With DFT-LDA, we obtain for B₂BaS₅Sr (space group #1) (remark: doubtful: it includes the strain energy of another functional's geometry) a formation energy per atom of -1.24 eV/atom.